Crystal, System, Theory, Remark, Result
"methylated a-SiO₂ slab modeling SiOCH, bearing 2.8 Si-CH₃ groups and 1.4 OH groups per nm²", "reaction O-H* + GeCl4 → O-GeCl3* + HCl, lateral cell area 1.45 nm², under 10 Pa of gas", transition-state theory on HSE06-D3(BJ)//r2SCAN+rVV10, r2SCAN+rVV10 missed its lab check on sticking probabilities; one patch of a glass that a learned potential made; the slab may have a lower form, "Arrhenius parameter Ea for the rate constant from the adsorbed state at 250 °C 1.04 eV; log10 of the first-order rate constant for reaction of the adsorbed species, in s⁻¹, at 250 °C 1.3; log10 kr (reverse reaction, kr in s⁻¹) at 250 °C 2.6; log10 of the reaction probability at 250 °C -9.8"
bare W(110), "reaction Ta(NMe2)5 → Ta(NMe2)4* + NMe2* (Ta(NMe2)5 = pentakis(dimethylamido)tantalum) at a full inhibitor layer of butanethiol (bound by BuSH → C4H9* + S* + ½ H2; 2.7 per nm²), less one molecule per cell,, 1.48 nm² cell, gas at 10 Pa", transition-state theory on rev-vdW-DF2//r2SCAN+rVV10, "not checked against measurements; from a constrained structure, not a true saddle; the inhibitors move aside, over an unknown barrier; with estimated vibrations", "Arrhenius parameter Ea for the rate constant from the adsorbed state at 250 °C 1.11 eV; log10 of the first-order rate constant for reaction of the adsorbed species, in s⁻¹, at 250 °C -1.1; log₁₀ of the forward reaction rate per surface site (s⁻¹) at 250 °C, back reaction ignored -7.3"
hydroxylated monoclinic HfO₂(1̄11) slab with a terminal OH density of 2.3 nm⁻² and a bridging OH density of 2.3 nm⁻², "reaction OH* + aniline → NHPh* + H2O, lateral cell area 1.31 nm², under 10 Pa of gas", transition-state theory on rev-vdW-DF2//r2SCAN+rVV10, this method missed its lab check on sticking probabilities; a lower path may exist; an unconfirmed saddle; with estimated vibrations, "Arrhenius parameter Ea for the rate constant from the adsorbed state at 250 °C 1.16 eV; log10 of the first-order rate constant for reaction of the adsorbed species, in s⁻¹, at 250 °C 2.6; log10 kr (reverse reaction, kr in s⁻¹) at 250 °C 9.2; log10 of the reaction probability at 250 °C -3.9"
amorphous Si₃N₄ with 4.3 NH₂ and 4.3 NH per 100 Å² of surface, "reaction [C4H6O2]H* + RuO4 → [C4H6O2]ORuO2(OH)* at a full inhibitor layer of butanoic acid (bound by nPrCOOH + NH2* → C4H7O2* + NH3; 4.3 per nm²), less one molecule per cell,, lateral cell area 1.16 nm², under 10 Pa of gas", transition-state theory on optB88-vdW//r2SCAN+rVV10, not checked against measurements; its edge-sharing tetrahedra may be unusually reactive; one patch of a glass that a learned potential made; the slab has a lower form; with estimated vibrations, "Arrhenius parameter Ea for the rate constant from the adsorbed state at 250 °C 0.99 eV; log10 of the first-order rate constant for reaction of the adsorbed species, in s⁻¹, at 250 °C 2.8; log10 kr (reverse reaction, kr in s⁻¹) at 250 °C -0.5; log10 of the reaction probability at 250 °C -8.5"
amorphous Al2O3 with 7.2 OH per nm², "reaction O-H* + BuCN → O-(BuCN·H)* (BuCN = pentanenitrile), 1.11 nm² cell, gas at 10 Pa", transition-state theory on HSE06-D3(BJ)//r2SCAN+rVV10, r2SCAN+rVV10 missed its lab check on sticking probabilities; a higher saddle may lie on the way; one patch of a glass that a learned potential made; the slab has a lower form, "Arrhenius parameter Ea for the rate constant from the adsorbed state at 250 °C 1.32 eV; log10 of the first-order rate constant for reaction of the adsorbed species, in s⁻¹, at 250 °C -1.1; log10 kr (reverse reaction, kr in s⁻¹) at 250 °C 3.6; log₁₀ of the forward reaction rate per surface site (s⁻¹) at 250 °C, back reaction ignored -4.2"
clean TiN (100) facet, "reaction [C5H7O2]* + Ru(C6H6)(chd) → [C5H7O2]Ru(C6H6)* + chd (Ru(C6H6)(chd) = (benzene)(1,3-cyclohexadiene)ruthenium) at a full inhibitor layer of acetylacetone (enol) (bound by Hacac → C5H7O2* + ½ H2; 3.4 per nm²), lateral cell area 1.78 nm², under 10 Pa of gas", transition-state theory on rev-vdW-DF2//r2SCAN+rVV10, "not checked against measurements; from a constrained structure, not a true saddle; its electronic state is in doubt; with estimated vibrations", "Arrhenius parameter Ea for the rate constant from the adsorbed state at 250 °C 5.47 eV; log10 of the first-order rate constant for reaction of the adsorbed species, in s⁻¹, at 250 °C -39.7"
Ru(0001) (clean surface), "reaction RuCpEt(CO)2 → C9H9O2Ru* + H* (by C-H scission; RuCpEt(CO)2 = dicarbonyl(cyclopentadienyl)(ethyl)ruthenium) at a full inhibitor layer of bis(dimethylamino)dimethylsilane (bound by SiMe2(NMe2)2 → SiC6H17N2* + ½ H2; 1.9 per nm²), lateral cell area 1.57 nm², under 10 Pa of gas", transition-state theory on rev-vdW-DF2//r2SCAN+rVV10, "not checked against measurements; an unconfirmed saddle; the inhibitors move aside, over an unknown barrier; with estimated vibrations", "Arrhenius parameter Ea for the rate constant from the adsorbed state at 250 °C 0.97 eV; log10 of the first-order rate constant for reaction of the adsorbed species, in s⁻¹, at 250 °C 1.6; log10 kr (reverse reaction, kr in s⁻¹) at 250 °C 5.4; log10 of the reaction probability at 250 °C -12.3"
Mo(110) (clean surface), "reaction MoO2Cl2 → MoOCl2* + O* at a full inhibitor layer of aniline (bound by aniline → C6H6N* + ½ H2; 2.6 per nm²), lateral cell area 1.54 nm², under 10 Pa of gas", transition-state theory on r2SCAN+rVV10, "not checked against measurements; the adsorbed precursor is ionized, so this holds only at about one per cell; the inhibitors move aside, over an unknown barrier; with estimated vibrations", "Arrhenius parameter Ea for the rate constant from the adsorbed state at 400 °C 0.16 eV; lg(A/s⁻¹) for the forward reaction of the adsorbed reactant, T = 400 °C 11.5; log10 of the first-order rate constant for reaction of the adsorbed species, in s⁻¹, at 400 °C 10.3; log₁₀ of the forward reaction rate per surface site (s⁻¹) at 400 °C, back reaction ignored 4.1"
Cu(111) (clean surface), "reaction HfCl4 → HfCl3* + Cl* at a full inhibitor layer of butylamine (bound by BuNH2 → C4H10N* + ½ H2; 6.1 per nm²), lateral cell area 1.48 nm², under 10 Pa of gas", transition-state theory on r2SCAN+rVV10, "not checked against measurements; an inhibitor lifts off the surface, over an unknown barrier; from a constrained structure, not a true saddle; includes a rearrangement of the surface; the inhibitors move aside, over an unknown barrier; with estimated vibrations", "Arrhenius parameter Ea for the rate constant from the adsorbed state at 250 °C 0.39 eV; lg(A/s⁻¹) for the forward reaction of the adsorbed reactant, T = 250 °C 12.7; log10 of the first-order rate constant for reaction of the adsorbed species, in s⁻¹, at 250 °C 9.0; log₁₀ of the forward reaction rate per surface site (s⁻¹) at 250 °C, back reaction ignored -1.6"